First-principles data

When Se substituting for Cl in a sheet of CoO8Cl2 (1 in 6) is calculated with PBEsol, the net μ_spin per cell is 10 Bohr magnetons and the maximum spin magnetic moment on a single atom is 2.609 Bohr magnetons. When a neutral P vacancy (site 2 of 2) in B4P2AsSb (R3m) (72-atom cell) is calculated with PBEsol (remark: doubtful: the moment doesn't fit the electron count, so bands are partly filled on this k-mesh), the net μ_spin per cell is 0.760 Bohr magnetons and the maximum spin magnetic moment on a single atom is 0.083 Bohr magnetons. When Sr2GaSiN (P21/m) is calculated with SOGGA11, the formation energy per atom is -0.50 eV per atom. When the neutral chlorine self-interstitial in rhombohedral NaMoCl6 (R-3, #148) (32-atom cell) is calculated with r2SCAN, the largest displacement of a host atom is 2.381 Å. We ran PET-OMat-S (machine-learned potential) on monoclinic SnSi3Ge2C2 (Pm, #6) and found that its mean atomic volume is 16.1 Å³ per atom. When Hf substituting for Zr in ZrCu2Sn (P63/mmc) (1 in 8) is calculated with HSE06, the density of states N(E) averaged over approximately EF ± 0.4 eV is 0.195 states/eV per atom. When Mg5AgIn4 (P4/mmm) is calculated with HSE06 (remark: doubtful: it includes the strain energy of another functional's geometry), the formation energy per atom is -0.14 eV per atom. When Sb substituting for S (6-fold site) in PbSnS2 (R3m) (1 in 14) is calculated with HSE06 (remark: doubtful: it includes the strain energy of another functional's geometry), the ΔE_sub is 1.47 eV.